Computed values

At the r2SCAN level, L1₁-ordered PtCu shows a V/N of 13.7 Å³ per atom.

According to PBE, VNbCSi [R3m, #160] has a ΔEf of -0.43 eV/atom.